Crystal  Space group  Method  Remark  Optical index n  Birefringence Δn
InBr  Cmcm  HSEsol  of the electrons alone, at long wavelengths  2.70  0.318